formula; space group; system; theory; adsorption energy of whole H2 by a learned potential, which relaxed the structures [eV]
YNiGe2; Cmcm; (131) surface; PET-MAD; -0.56
Ca16Bi12Sc15NbS20; No. 160; (01-18) surface; PET-MAD; -0.23
Mg4NiTe4; No. 160; (11-20) surface; PET-MAD; -0.42
MgNiSi; No. 129; (0 0 1) surface; PET-MAD; -0.08
wurtzite MnO; -; (10-10) surface; PET-MAD; -0.65
Na2Ti5O10; No. 63; (0 0 1) surface; PET-MAD; -0.14
monoclinic CoGe; -; (3 1 -1) surface; PET-MAD; -0.55
TiW2Au; No. 129; (0 0 1) surface; PET-MAD; -0.06
Ti2Cd2B3; No. 164; (10-10) surface; PET-MAD; -0.60
V4P3S; P63/mmc; (10-10) surface; PET-MAD; -0.19
SnO2; No. 60; (1 0 0) surface; PET-MAD; -0.11